monoclinic HfO2, (Sc_Hf–Y_Hf) defect complex, charge -1, spin 1/2, about C1 symmetry, nucleus: O with 2 Hf at 2.02 to 2.04 Å and 1 Y at 2.29 Å, 2.7 Å from the atom with the most spin
functional: HSE06
remark: this charge is never the stable one
isotropic ¹⁷O hyperfine coupling a: -9.05 MHz
axial ¹⁷O hyperfine coupling b (A∥ = a + 2b): -10.0 MHz
quadrupole coupling eQVzz/h of ¹⁷O: 1.78 MHz
field-gradient asymmetry η: 0.40
net spin on the atom (in its Voronoi cell): 0.058 electrons
net s spin on the atom (in its PAW sphere): 0.002 electrons

cubic Y2O3 (Ia-3, cubic), (Al_Y–Hf_Y) defect complex, charge 0, spin 1/2, on the Y site with 6 O at a mean 2.28 Å and the Y site with 6 O at a mean 2.28 Å, about C1 symmetry, nucleus: O with 4 Y at 2.23 to 2.31 Å, 4.09 Å from the atom with the most spin
functional: r2SCAN on HSE06 geometries
remark: in a test radical the isotropic part was over 25% off the all-electron value
isotropic ¹⁷O hyperfine coupling a: -23.7 MHz
axial ¹⁷O hyperfine coupling b (A∥ = a + 2b): -4.54 MHz